{"compound": "Al3B2As5", "space_group": "I-4m2", "system": "(100) surface, 7.4 Å film", "method": "DFT-PBEsol", "specific surface energy [J/m^2]": 0.82}
{"compound": "tetragonal SnNi6Te2", "space_group": "I4mm", "system": "(100) surface plane, film thickness 5.6 Å", "method": "r2SCAN+SOC", "remark": "doubtful: it includes the strain energy of another functional's geometry", "specific surface energy [J/m^2]": 1.21}
{"compound": "CsRb4I5", "space_group": "R-3m", "system": "(11-20) surface, 5.2 Å film", "method": "PET-OMat-S (machine-learned potential)", "specific surface energy [J/m^2]": 0.12}
{"compound": "orthorhombic Al5GaLa2", "space_group": "Amm2", "system": "(010) surface plane, film thickness 9.9 Å", "method": "DFT (r2SCAN)", "specific surface energy [J/m^2]": 1.20}
{"compound": "hexagonal Zn6AgPd2", "space_group": "P-62m", "system": "(10-10) surface plane, film thickness 12.8 Å", "method": "r2SCAN+SOC", "remark": "doubtful: it includes the strain energy of another functional's geometry", "specific surface energy [J/m^2]": 1.22}
{"compound": "tetragonal Pt2LaB2C", "space_group": "I4/mmm", "system": "(100) surface plane, film thickness 9.6 Å", "method": "hybrid DFT (HSE06)", "remark": "doubtful: it includes the strain energy of another functional's geometry", "specific surface energy [J/m^2]": 1.83}
{"compound": "orthorhombic PbSbO2I", "space_group": "Cmcm", "system": "(100) surface plane, film thickness 8.6 Å", "method": "DFT (LDA)", "remark": "doubtful: it includes the strain energy of another functional's geometry", "specific surface energy [J/m^2]": 0.62}
{"compound": "tetragonal Cu2Ge", "space_group": "P4/nmm", "system": "(100) surface plane, film thickness 9.2 Å", "method": "MACE-MPA-0 (machine-learned potential)", "specific surface energy [J/m^2]": 1.01}
{"compound": "orthorhombic VTaB3", "space_group": "Cmcm", "system": "(001) surface plane, film thickness 6.1 Å", "method": "DFT-PBEsol", "specific surface energy [J/m^2]": 3.60}
{"compound": "CaAu2In2", "space_group": "I4/mmm", "system": "(100) surface, 6.5 Å film", "method": "rMS-RPBEl", "remark": "doubtful: it includes the strain energy of another functional's geometry", "specific surface energy [J/m^2]": 0.69}
{"compound": "triclinic CdRbGeAs2", "space_group": "P-1", "system": "(010) surface plane, film thickness 15.6 Å", "method": "PET-MAD-S 1.6 (machine-learned potential)", "specific surface energy [J/m^2]": 0.32}
{"compound": "monoclinic HgAgRbSe2", "space_group": "C2/m", "system": "(010) surface plane, film thickness 4.4 Å", "method": "DFT (r2SCAN)", "specific surface energy [J/m^2]": 0.20}
{"compound": "rhombohedral ZnCd4S4Se", "space_group": "R3m", "system": "(11-20) surface plane, film thickness 4.1 Å", "method": "DFT (LDA)", "remark": "doubtful: it includes the strain energy of another functional's geometry", "specific surface energy [J/m^2]": 0.44}
{"compound": "In4AlSb5", "space_group": "I-4m2", "system": "(100) surface, 6.9 Å film", "method": "BEEF-vdW", "remark": "doubtful: it includes the strain energy of another functional's geometry", "specific surface energy [J/m^2]": 0.43}
{"compound": "Pt2NiGe4", "space_group": "R-3m", "system": "(11-20) surface, 3.9 Å film", "method": "DFT-PBEsol", "remark": "doubtful: the cells may differ in a second way, such as a distortion that only some of them made, so their differences needn't come from the stated change", "specific surface energy [J/m^2]": 1.08}
{"compound": "NpI3", "space_group": "P63/m", "system": "(0001) surface, 6.8 Å film", "method": "DFT (r2SCAN)", "remark": "not the ground state", "specific surface energy [J/m^2]": 0.25}
{"compound": "thortveitite-type Mn2As2O7", "system": "(110) surface plane, film thickness 10.4 Å", "method": "hybrid DFT (HSE06)", "remark": "not the ground state", "specific surface energy [J/m^2]": 0.40}
{"compound": "tetragonal Ga2NiRhLa", "space_group": "P4/nmm", "system": "(100) surface plane, film thickness 4.3 Å", "method": "DFT (r2SCAN)", "specific surface energy [J/m^2]": 1.23}
{"compound": "delafossite CuAlO2", "space_group": "R-3m", "system": "(11-20) surface, 7.1 Å film", "method": "PET-OMat-S (machine-learned potential)", "specific surface energy [J/m^2]": 1.33}
{"compound": "trigonal Zn3MgSSe3", "space_group": "P3m1", "system": "(11-20) surface plane, film thickness 4.0 Å", "method": "PET-MAD-S 1.6 (machine-learned potential)", "specific surface energy [J/m^2]": 0.37}
{"compound": "orthorhombic Y3GeTe2", "space_group": "Immm", "system": "(100) surface plane, film thickness 4.2 Å", "method": "SOGGA", "remark": "doubtful: it includes the strain energy of another functional's geometry", "specific surface energy [J/m^2]": 1.01}
{"compound": "SrGeTeO6", "space_group": "P312", "system": "(11-20) surface, 7.6 Å film", "method": "MACE-MPA-0 (machine-learned potential)", "specific surface energy [J/m^2]": 1.09}
{"compound": "orthorhombic Al3PAs2", "space_group": "Imm2", "system": "(010) surface plane, film thickness 11.9 Å", "method": "DFT (r2SCAN)", "specific surface energy [J/m^2]": 0.87}
{"compound": "PdS", "space_group": "P42/mmc", "system": "(101) surface, 12.1 Å film", "method": "DFT (r2SCAN)", "specific surface energy [J/m^2]": 0.73}